Simulation summary

YInF4 in C2/c by r²SCAN+rVV10 → formation enthalpy -3.54 eV atom⁻¹
Sr2CaIn2As4 in C2/m by hybrid DFT (HSE06) → formation enthalpy -0.94 eV atom⁻¹
TiMn3Au8 in Immm by MACE-MPA-0 (machine-learned potential) → formation enthalpy -0.21 eV atom⁻¹
NaSrGaF6 in P312 by PET-MAD-S 1.6 (machine-learned potential) → formation enthalpy -3.42 eV atom⁻¹
SrCa2Zn in P4/mmm by PET-OMat-S (machine-learned potential) → formation enthalpy -0.11 eV atom⁻¹
Cu8Ga in I4/mmm by optPBE-vdW → formation enthalpy -0.03 eV atom⁻¹
Ti5Pd3 in P4/mmm by vdW-DF2 → formation enthalpy -0.43 eV atom⁻¹
GaSc2BP4 in Pm by DFT (r2SCAN) → formation enthalpy -0.65 eV atom⁻¹
Hf2BSe in R3m by optB88-vdW → formation enthalpy -1.04 eV atom⁻¹
YScIn2N4 in P4/mmm by PET-OMat-S (machine-learned potential) → formation enthalpy -0.74 eV atom⁻¹
Co4HfTaSi4 in Cmmm by DFT (LDA) → formation enthalpy -0.73 eV atom⁻¹
YNiAs in P6_3/mmc by DFT (LDA) → formation enthalpy -1.15 eV atom⁻¹
TaRh2 in P6_3/mmc by r²SCAN+SOC → formation enthalpy -0.55 eV atom⁻¹
NiCu3 in Pm-3m by DFT (PBEsol) → formation enthalpy 0.01 eV atom⁻¹
Mn3N in P-6m2 by PET-OMat-S (machine-learned potential) → formation enthalpy -0.29 eV atom⁻¹ [lab value: Mn3N (phase not stated): formation enthalpy -31.2 kcal/mol (298 K)]
SrCaAu2Al2 in P-3m1 by hybrid DFT (HSE06) → formation enthalpy -0.59 eV atom⁻¹
InAl3P2As2 in Pmm2 by DFT (r2SCAN) → formation enthalpy -0.60 eV atom⁻¹
Pb3SeTe2 in P-3m1 by optB88-vdW (remark: doubtful: it includes the strain energy of another functional's geometry) → formation enthalpy -0.47 eV atom⁻¹
GaAl4P5 in I-4m2 by DFT (r2SCAN) → formation enthalpy -0.70 eV atom⁻¹
Zr4S2Se5Te in P3m1 by r²SCAN+D3(BJ) → formation enthalpy -1.58 eV atom⁻¹
Hf3TiGe2 in Fmm2 by PET-OMat-S (machine-learned potential) → formation enthalpy -0.60 eV atom⁻¹
Cs2KRbSeS in I212121 by GAM → formation enthalpy -0.87 eV atom⁻¹
Cd2AlNO2 in Cmc2_1 by PBEsol+D3(BJ) → formation enthalpy -1.24 eV atom⁻¹
BaMgNa2V2O8 in P-3 by DFT (r2SCAN) → formation enthalpy -2.79 eV atom⁻¹
In3GaAs4 in Amm2 by mBEEF (remark: doubtful: it includes the strain energy of another functional's geometry) → formation enthalpy -0.34 eV atom⁻¹
Au3CuCl4 in I-42m by hybrid DFT (HSE06) → formation enthalpy -0.11 eV atom⁻¹
Ta2W3Mo2 in R-3m by DFT (LDA) → formation enthalpy -0.13 eV atom⁻¹
Ra2YBiO6 in C2/m by BEEF-vdW → formation enthalpy -2.48 eV atom⁻¹
MgCdZn2S4 in I-4 by PET-OMat-S (machine-learned potential) → formation enthalpy -0.92 eV atom⁻¹
Ge4SSe2Te in R3m by DFT (r2SCAN) → formation enthalpy -0.12 eV atom⁻¹
Ga3Al4P7 in I-4m2 by DFT (PBEsol) → formation enthalpy -0.50 eV atom⁻¹
YAlPAs in P3m1 by DFT (r2SCAN) → formation enthalpy -0.85 eV atom⁻¹